DFT results

Q: What does r²SCAN ΔSCF on HSE06 geometries give for a Si atom (bonded to 4 C at 1.86 to 1.92 Å; 2.9 Å into the 3C-SiC from the interface) in a stack of SiO2 on 3C-SiC(001) (remark: atoms' shifts narrowly missed their lab check; one small model of the interface; the frozen core made Si's shifts 12% too large in test molecules)?
A: The core-level Si 2p binding-energy shift (relative to the mean line inside the 3C-SiC) is 0.08 eV.

Q: What does r²SCAN ΔSCF give for a Sb substitutional adjacent to a Ga substitutional in Si-I (charge 0, atom: Si with 3 Si at 2.34 to 2.35 Å and 1 Ga at 2.36 Å, 2.4 Å from the defect) (remark: such values missed their lab check; one k-point can split like atoms by about 0.3 eV; the frozen core may make Si's shifts 10 to 20% too large)?
A: The core-level Si 2p binding-energy shift (relative to the perfect crystal) is -0.39 eV, the initial-state part of the Si 2p shift (relative to the perfect crystal) is -0.36 eV and the final-state (screening) part of the Si 2p shift (relative to the perfect crystal) is -0.03 eV.